DFT results

Task: estimate the PBE result for ZnMgGd (space group P6̄2m).
Answer: volume 23.4 Å³ per atom